Computed values

ordered Sc₀.₅In₀.₅N (space group C2/m, no. 12), (010) slab, 8.2 Å film by vdW-DF2 (remark: doubtful: it includes the strain energy of another functional's geometry) → surface energy γ 1.81 J/m2
Ta6Mo (space group C2/m), (001) surface, 7.2 Å film by RPBE (remark: doubtful: it includes the strain energy of another functional's geometry) → surface energy γ 2.79 J/m2
BN (boron nitride) (space group F4̄3m, no. 216), (110) slab, 12.7 Å film by non-SCC DFTB+LJ (tight binding) → surface energy γ 1.73 J/m2
ordered Mg₀.₅Zn₀.₅Se (space group P6₃mc, no. 186), (101̄0) slab, 10.8 Å film by DFT-PBE → surface energy γ 0.41 J/m2
MgCdZn3S5 (space group R3m), (11-20) surface, 7.8 Å film by PET-OMat-S (machine-learned potential) → surface energy γ 0.37 J/m2
ZrTa₂C₃ (space group P3̄m1, no. 164), (101̄0) slab, 8.3 Å film by vdW-DF-cx (remark: doubtful: it includes the strain energy of another functional's geometry) → surface energy γ 4.21 J/m2
rock salt cadmium oxide, (001) slab, 4.7 Å film by RPBE → surface energy γ 0.54 J/m2; vs experimental value: CdO (Fm-3m): mean surface energy = 0.5 J/m² (rough surface enthalpy from heat of dissolution of powder, heat of solution calorimetry)
B3 aluminum arsenide, (110) slab, 18.2 Å film by SCAN (remark: doubtful: it includes the strain energy of another functional's geometry) → surface energy γ 0.87 J/m2
Zr₃CN₂ (space group P3̄m1, no. 164), (101̄0) slab, 8.5 Å film by PET-MAD-S 1.6 (machine-learned potential) → surface energy γ 2.89 J/m2
TiMoN (space group I4̄m2, no. 119), (100) slab, 4.2 Å film by DFT-PBEsol → surface energy γ 2.03 J/m2
ZrTiSi2 (space group Pmc21), (010) surface, 10.4 Å film by PET-MAD-S 1.6 (machine-learned potential) → surface energy γ 2.38 J/m2
MoOS (space group Cmmm, no. 65), (100) slab, 13.8 Å film by MACE-MPA-0 (machine-learned potential) → surface energy γ -0.31 J/m2